A nearest-neighbor C_O–Nb_Hf pair in monoclinic hafnium oxide in #14 (lowest-energy structure taken separately for each charge) was studied in HSE06 (remark: not checked against measurements), where its change in defect formation energy at -1.5% volumetric strain under hydrostatic deformation, charge state -1, Fermi level at the VBM equals 49 meV, its change in defect formation energy at +1.5% volumetric strain under hydrostatic deformation, charge state -1, Fermi level at the VBM equals -26 meV, its formation enthalpy change of the defect in charge state -1 with -2% equibiaxial strain in the (001) plane, Fermi energy at the valence-band edge equals 86 meV, its formation enthalpy change of the defect in charge state -1 with +2% equibiaxial strain in the (001) plane, Fermi energy at the valence-band edge equals -44 meV, its formation energy relative to the unstrained crystal at -1% strain under [100] uniaxial stress, charge -1, Fermi energy at the valence band edge equals 46 meV and its formation energy relative to the unstrained crystal at +1% strain under [100] uniaxial stress, charge -1, Fermi energy at the valence band edge equals -41 meV.

An O atom (bonded to 1 In, 1 Ga and 1 Zn; 1.62 Å from the defect) at interstitial H (charge -1; as a hydroxyl; nearest metals In at 2.4 Å, In at 2.6 Å, Zn at 2.6 Å, Zn at 2.8 Å and Ga at 2.9 Å) in amorphous InGaZnO4 cooled from the melt at 270 K/ps was studied in LAK on r²SCAN geometries (remark: such values missed their lab check; a learned potential made the glass; it may ionize in a larger cell; metals trap two of the electrons, and in HSE06 such forms are almost never as stable as charge +1; includes a lasting rearrangement of the glass), where its ¹⁷O QCC (C_Q) equals 2.06 MHz.

Within binary-encounter-Bethe (BEB) theory on G0W0 levels//ωB97X-D3(BJ), gaseous WS3 (name: tungsten trisulfide) (remark: not checked against measurements) is found to have an electron-impact ionization rate constant (Maxwellian EEDF, Te = 2 eV) of 8.7e-16 m³/s, an electron-impact ionization rate constant (Maxwellian EEDF, Te = 3 eV) of 6.3e-15 m³/s, an electron-impact ionization rate constant (Maxwellian EEDF, Te = 5 eV) of 3.5e-14 m³/s and an electron-impact ionization rate constant (Maxwellian EEDF, Te = 10 eV) of 1.5e-13 m³/s.

The band of the S-H stretch of weakly hydrogen-bonded SH bonded to Si and Zn (one mode per cell) at the reacting site after the step S-H* + SiMe3(NMe2) → S-SiMe3* + HNMe2 on zinc-blende ZnS(110), with one H2S for each top Zn, a third of them split into SH and H (1.2 nm² cell) was studied in r²SCAN+rVV10 (remark: the product may have lower forms; rough for a hydrogen-bonded group), where its anharmonic frequency (Morse estimate) equals 2492 1/cm.

Within r²SCAN on HSE06 geometries, F on O's site next to a vacancy of Mg in MgO in Fm-3m (charge +2, spin 3/2, about C2v symmetry, nucleus: O with 6 Mg at 2.04 to 2.14 Å, 2.95 Å from the atom with the most spin, mean of 2 alike) (remark: HSE06, which gave the structure, may spread the hole too far; in a test radical the isotropic part was over 25% off the all-electron value) is found to have a ¹⁷O isotropic hyperfine coupling constant of -1.36 MHz and an anisotropic ¹⁷O hyperfine coupling constant b (A∥ = a + 2b) of -2.25 MHz.

Within r²SCAN with a full core hole, an O atom (neighbours Ga at 1.91 Å (which has 4 O), Ga at 1.93 Å (5 O), Ga at 2.24 Å (5 O), Ga at 2.27 Å (5 O); 1.55 Å from the defect) at an O vacancy (charge +2; the missing O was bonded to 3 Ga; nearest metals Ga at 1.7 Å, Ga at 2.0 Å, Ga at 2.8 Å, Ga at 3.3 Å and Ga at 3.3 Å) in Ga2O3 in the amorphous phase (remark: such values missed their lab check; a learned potential made the glass; includes a lasting rearrangement of the glass) is found to have a change in oxygen K-edge X-ray absorption onset energy from that of the same atom without the defect of -0.71 eV and a centre-of-gravity shift of the O K-edge absorption spectrum with respect to the same atom in the defect-free cell of -1.09 eV.

Within HSE06 on r²SCAN geometries, Si_C at the 60° perfect dislocation in carbon (C) in #227 (Burgers vector 1/2⟨110⟩, line along ⟨110⟩, glide plane (111), core structure: glide set, with a 5/7 ring and its core atoms paired along the line, one defect per 10.1 Å of line) (remark: the same calculation in r2SCAN missed its lab check in Si) is found to have an Eb to the dislocation (q = 0, Eb > 0 attractive) of 4.06 eV.

Within r²SCAN molecular dynamics, one impact of a neutral 25 eV Ar atom on adsorbate-free Al(100) (projectile launched perpendicular to the surface, aimed to miss one top-layer aluminum atom by 1.06 Å and another by 1.96 Å, 0 K target, depths taken from the highest host atom, negative above it) (remark: one trajectory, not a mean) is found to have a ΔPE at 36 fs of 8.09 eV, a ΔPE at 49.9 fs of 12.09 eV, a ΔPE at 131.7 fs of 11.52 eV, a ΔPE at 201.9 fs of 8.37 eV, a ΔPE at 229.1 fs of 7.25 eV and a ΔPE at 283.7 fs of 6.47 eV.

Within r²SCAN+rVV10, the reaction B-O + HBr → B-Br + H-O of one molecule with one B-O bond in borophosphosilicate glass with three B and two P to 14 Si (modelled as Si28B6P4O75) (at one 1.37 Å bond picked for a low transition state, with the attacked B bonded to 3 O, and the leaving O to 1 B and 1 Si at an angle of 118° to the bond) (remark: the glass is a bond-switching model) is found to have a change in zero-point energy on forming the prereaction complex from the gas-phase molecule and the empty glass of 0.04 eV.

N replacing O, plus added H, near the interface of an amorphous SiO2 layer on amorphous InGaZnO4 (3.0 Å into the a-InGaZnO4 from interface 1) was studied in HSE06 (remark: one site in one model; the passivant doesn't stay bonded at the defect; this method missed its lab check), where its a_iso (14N, atom with the most spin, q = +1) equals 24.0 MHz.

Within DD-r²SCAN, a nearest-neighbor Te_Si–O_i pair in diamond cubic silicon in #227 (spin-polarized, total moment 1 μB at charge state +1 and 0 μB at charge state 0) (remark: depends on the cell's size) is found to have an ε(1+/0) − Ev of 1.00 eV and a donor ionization energy (1+/0) of 0.14 eV.

Within r²SCAN+rVV10, the band of the rock of NH2 bonded to Si (mixed with the Si-N stretch of NH2 bonded to Si; the lower in wavenumber of 2 such; 3 modes per cell) at the reacting site before the step N-H* + SiMe3(NMe2) → N-SiMe3* + HNMe2 on a-Si3N4 with 4.3 NH2 sites/nm² and 4.3 NH sites/nm² (1.2 nm² surface cell) (remark: one small patch, and a learned potential made the glass) is found to have a share of the assigned vibration in the band of 70 %.